DFT results

compound & symmetry & method & remark & bulk modulus B_0 [GPa] \\
\hline
ordered Hg0.2Zn0.8Te & #44 & DFT (PBEsol) & - & 48 \\
Y-Ni-Zn compound Y3NiZn2 & #10 & MACE-MPA-0 (machine-learned potential) & - & 62 \\
CoCuInSb & Pmn21 & PET-OMat-S (machine-learned potential) & - & 97 \\
Cs4IrS3O & #1 & r2SCAN meta-GGA & not the ground state & 18 \\
ScAsO3 & #160 & DFT (PBEsol) & - & 90 \\
Au-Ag-In compound AuAg6In2 & #12 & DFT (PBEsol) & - & 111 \\
NaLi4NBr2 & #166 & DFT (PBEsol) & - & 34 \\
Mg3Hf2TiN6 (magnesium hafnium titanium nitride) & #12 & MACE-MPA-0 (machine-learned potential) & - & 181 \\
Cd4SeSTe2 & #82 & HSE06 hybrid DFT & - & 47 \\
Mg-Sc-Pt compound MgScPt & #62 & PET-MAD-S 1.6 (machine-learned potential) & - & 85 \\
HfZr2PdNiCuAl3 & #6 & PET-OMat-S (machine-learned potential) & - & 125 \\
Co-Ni compound CoNi4 & #87 & r2SCAN meta-GGA & - & 219 \\
Au-Ag-Zn compound Au5Ag4Zn4 & #87 & DFT (PBEsol) & - & 137 \\
K3H2F & #164 & HISS & - & 20 \\
Na2Cu2CrTe4 & C2/m & DFT (PBEsol) & - & 36 \\
Ta5VCo10 & Immm & PET-OMat-S (machine-learned potential) & - & 225 \\